DFT results

* amorphous Al2O3 with 7.2 OH per nm², reaction C3H7Cl2OSi* + H* → C3H8Cl2OSi at a full inhibitor layer of trichloro(propyl)silane (bound by Si(nPr)Cl3 + H* → SiC3H7Cl2* + HCl; 2.7 per nm²), 1.11 nm² cell: transition-state theory on r2SCAN+rVV10 (remark: this method missed its lab check on layers' densities and losses; one patch of a glass that a learned potential made; the slab has a lower form) Arrhenius activation energy for the forward reaction (250 °C) 0.66 eV, forward log10 A (A in s⁻¹, 250 °C) 12.4, log10 of the forward rate constant in s⁻¹ at 250 °C 6.1, log10 of the backward rate constant (s⁻¹) at 250 °C 12.8, Arrhenius desorption energy E_des of the gaseous product, T = 250 °C 0.96 eV, lg(A/s⁻¹), desorption of the gaseous product, T = 250 °C 18.5
* clean Ru(0001) surface, reaction C4H7O2* → C4H7O* + O* at a full inhibitor layer of butanoic acid (bound by nPrCOOH → C4H7O2* + ½ H2; 6.3 per nm²), supercell area of 1.57 nm²: transition-state theory on r2SCAN+rVV10 (remark: this method missed its lab check on layers' densities and losses) Arrhenius activation energy for the forward reaction (250 °C) 1.52 eV, forward log10 A (A in s⁻¹, 250 °C) 13.3, log10 of the forward rate constant in s⁻¹ at 250 °C -1.4, log10(forward TOF / s⁻¹) at 250 °C, without the back reaction -1.4
* hydroxylated m-ZrO2(-111) with 4.5 bridging OH/nm², reaction C6H6N* + H* → aniline at a full inhibitor layer of aniline (bound by aniline + OH* → C6H6N* + H2O; 2.3 per nm²), supercell area of 1.33 nm²: transition-state theory on rev-vdW-DF2//r2SCAN+rVV10 (remark: r2SCAN+rVV10 missed its lab check on layers' densities and losses) Arrhenius activation energy for the forward reaction (250 °C) 0.16 eV, log10 of the forward rate constant in s⁻¹ at 250 °C 11.1, log10 of the backward rate constant (s⁻¹) at 250 °C 10.0, Arrhenius desorption energy E_des of the gaseous product, T = 250 °C 1.41 eV, log10 of the first-order rate constant for desorption of the gaseous product in s⁻¹ at 250 °C 4.4
* amorphous SiO2 film surface with an areal OH density of 4.1/nm², reaction C7H18NO2Si* + H* → C3H9N + C4H10O2Si* at a full inhibitor layer of (3-aminopropyl)triethoxysilane (bound by APTES + H* → SiC7H18NO2* + C2H6O; 1.4 per nm²), supercell area of 1.45 nm²: transition-state theory on ωB97M-V//r2SCAN+rVV10 (remark: r2SCAN+rVV10 missed its lab check on layers' densities and losses; a higher saddle may lie on the way; one patch of a glass that a learned potential made; the saddle covers only part of the step; the slab has a lower form) Arrhenius activation energy for the forward reaction (250 °C) 2.62 eV, log10 of the forward rate constant in s⁻¹ at 250 °C -11.2, log10 of the backward rate constant (s⁻¹) at 250 °C -7.1